{"formula": "C on Si's site with added F near the interface of SiO2 on the polar faces of 4H-SiC", "case": "0.8 Å into the 4H-SiC from interface 1, the Si face, (0001), of 4H-SiC against SiO2", "xc": "HISS", "remark": "one site in one model; shallow levels aren't counted", "stable charge state in the p-type limit (EF at the top of the 4H-SiC valence band) [e]": 1, "thermodynamically stable charge state with the Fermi level at the 4H-SiC CBM [e]": 0.00}